At the r2SCAN+rVV10 level, the etch step (*Si)2(*SiH)SiH + HCl(g) → (*Si)2(*SiH)SiCl + H2(g) (HCl replacing H) on dimer-reconstructed Si(100)-(2×1) surface with each dimer atom capped by one H (surface area of 1.18 nm² per cell) (remark: not checked against measurements) shows an initial-state adsorption energy E_ads (negative values indicate binding) of -0.17 eV, a reaction energy ΔE = E(separated products) − E(separated reactants) of -0.85 eV, a reaction energy from the separated reactants to the adsorbed products, before desorption of -0.88 eV and an E_des(product) of 0.03 eV.
At the r2SCAN+rVV10 level, the etch step (*O)3Si(OCH3) + H2O(g) → (*O)2Si(OCH3)(OH) + *OH (H2O breaking the Si-O back bond) on α-cristobalite SiO2(101) slab terminated by 4.9 single Si–OH groups per nm² of surface (simulation cell of 1.63 nm²) (remark: not checked against measurements) shows a binding energy of the reactant to the surface (negative if bound) of -0.73 eV, a ΔE (separated reactants → product) of 0.55 eV and a reaction energy E_rxn of product formation at the best site located, referenced to infinitely separated reactants of -0.17 eV.